Computed values

* rhombohedral LaPdCu₂ (R3m, rhombohedral): r2SCAN+rVV10 electronic density of states near the Fermi level (within about 0.2 eV) 0.474 states/eV per atom, avg. Fermi velocity vF 4.444 10⁵ m/s